Calculated properties

Si (111) covered by ScPd by r2SCAN with HSE06 band edges (remark: this method failed its lab check) => Schottky barrier to the conduction band 0.25 eV, Schottky barrier to the valence band 0.87 eV
Si→Te substitution at the TiSi(001)/Si(111) junction interface, 1.95×10¹⁴ per cm² by r2SCAN (remark: the contact is strongly strained; a lone dopant may differ; an idealized interface; this method failed its lab check) => E_seg (from bulk Si) -1.37 eV, energy to transfer the dopant from the TiSi interior to the interface -1.17 eV